3R-zinc thioindate was studied in r²SCAN+rVV10 and r²SCAN, where its mean energy of the longitudinal polar phonons equals 33 meV.
TmN (thulium mononitride) (space group Fm$\bar{3}$m) was studied in r2SCAN meta-GGA, where its mean energy of the longitudinal polar phonons equals 69 meV.
Cu3 Mg1 Sc1 Se4 (space group P$\bar{4}$3m) was studied in r2SCAN meta-GGA, where its mean energy of the longitudinal polar phonons equals 29 meV.
Within r²SCAN+rVV10 and r²SCAN, Ba3 In2 P4 (space group Pnnm) is found to have a mean energy of the longitudinal polar phonons of 31 meV.
ZrSe$_3$ (zirconium triselenide) (space group P2$_1$/m) was studied in r²SCAN+rVV10 and r²SCAN, where its mean energy of the longitudinal polar phonons equals 27 meV.
Ca2MgMoN4 (space group Pmn21) was studied in r2SCAN meta-GGA, where its mean energy of the longitudinal polar phonons equals 70 meV.
SbSiTe3 (space group R-3) was studied in r²SCAN+rVV10 and r²SCAN, where its mean energy of the longitudinal polar phonons equals 17 meV.
h-boron nitride (space group P6$_3$/mmc) was studied in r²SCAN+rVV10 and r²SCAN, where its mean energy of the longitudinal polar phonons equals 177 meV.